Simulation summary

hydroxylated monoclinic ZrO2(001), with 7.5 bridging OH per nm², surface O atom (bonded to 2 Zr, and to Hf of the adsorbate; 0.2 Å below the adsorbate-free surface's top heavy atom; O-Zr 2.14 to 2.17 Å, O-adsorbate Hf 2.00 Å) beside the adsorbed product of the step O-H* + O-Hf(C5H5)(NMe2)2* → (O)2Hf(C5H5)(NMe2)* + HNMe2 (earlier: HfCp(NMe2)3 binds at O-H and loses NMe2 as HNMe2), coverage 0.93 per nm² / r²SCAN on r²SCAN+rVV10 geometries (remark: the product may have lower forms) / ground-state QTAIM charge of O: -1.30 e / Bader charge on core-ionised O, counting the hole's positive charge: -0.80 e
hexagonal La2O3(0001) hydroxylated to 10.0 OH groups/nm², surface O atom (bonded to H and 2 La; donating an H bond to S; 0.1 Å below the adsorbate-free surface's top heavy atom; one of 2 alike) beside reacted H2S (split into SH (on La) and H (on O)), coverage = 0.83/nm2 / r²SCAN on r²SCAN+rVV10 geometries (remark: one of several forms of this termination; the surface is metastable, as it has a lower form; other products may be lower; a little less sure, as it converged slowly) / Bader charge on core-ionised O, counting the hole's positive charge: -0.87 e
α-cristobalite SiO2(101) with 4.9 single silanols per nm², O atom (in C4H12NO3Si; bonded to O and Si) of the adsorbed product of the step O-SiMe2(NMe2)* + O3 → O-SiMe(NMe2)(OOOMe)* (earlier: SiMe2(NMe2)2 binds at O-H and loses NMe2 as HNMe2), coverage 0.61 per nm² / r²SCAN on r²SCAN+rVV10 geometries (remark: the product may have lower forms) / ground-state QTAIM charge of O: -0.86 e
(0001)-oriented wurtzite-phase ZnO, surface-hydroxylated to 5.6 bridging OH groups/nm², surface O atom (bonded to H and Zn, and to Sn of the adsorbate; accepting an H bond from O, donating an H bond to O; 0.7 Å above the adsorbate-free surface's top heavy atom) beside the adsorbed product of the step O-Sn(iPr)(NMe2)2* + H2O → O-Sn(iPr)(NMe2)(OH)* + HNMe2 (earlier: Sn(iPr)(NMe2)3 binds at O-H and loses NMe2 as HNMe2), coverage = 0.92/nm2 / r²SCAN on r²SCAN+rVV10 geometries (remark: the slab has an unscreened polarization field; the product may have lower forms) / ground-state QTAIM charge of O: -1.30 e / Bader charge on core-ionised O, counting the hole's positive charge: -0.88 e
hydroxylated monoclinic HfO2(-111), with 2.3 terminal OH and 2.3 bridging OH per nm², surface O atom (bonded to 3 Hf, and to Ge of the adsorbate; 1.4 Å below the adsorbate-free surface's top heavy atom) beside reacted GeCl4 (split into Cl3Ge (on Hf and O) and Cl (on Hf)), coverage 0.76 per nm² / r²SCAN on r²SCAN+rVV10 geometries (remark: other products may be lower) / ground-state QTAIM charge of O: -1.35 e / Bader charge on core-ionised O, counting the hole's positive charge: -0.83 e
bare, unpassivated amorphous Al2O3, surface O atom (bonded to 2 Al, and to W of the adsorbate; 0.1 Å above the adsorbate-free surface's top heavy atom) beside intact adsorbed WF6, coverage = 0.90/nm2 / r²SCAN on r²SCAN+rVV10 geometries (remark: one small patch, and a learned potential made the glass; partly dissociated, with a bond stretched by over 18%; at best metastable, as a reacted form is lower) / ground-state QTAIM charge of O: -1.33 e / Bader charge on core-ionised O, counting the hole's positive charge: -0.81 e